1. hydroxylated α-cristobalite SiO2(101) (single silanols, 4.9 OH/nm²), band of the O-H stretch of weakly hydrogen-bonded OH bonded to Si (the lower in wavenumber of 2 such; one mode per cell) at the reacting site before the step Hf-O-H* + AlMe3 → Hf-O-AlMe2* + CH4 (earlier: HfCl4 binds at O-H and loses Cl as HCl, then H2O replaces the grafted group's Cl with OH, releasing HCl (three times)), 1.6 nm² cell: PBEsol (remark: such values missed their lab check in r2SCAN+rVV10) wave number (harmonic) 3479 cm^-1